Simulation summary

Compound & Space group & System & observed & Method & Calculated largest spacing between adjacent energy levels near the Fermi level [eV] & Calculated energy gap between occupied and unoccupied states [eV] \\
\hline
ZnO (zinc monoxide) & Pm$\bar{3}$n, cubic & O$_{\mathrm{i}}^{0}$ defect, 24-atom cell & undoped ZnO (hexagonal): band gap 3.2 eV (300 K, direct) & HSE06 & 2.873 & 2.873 \\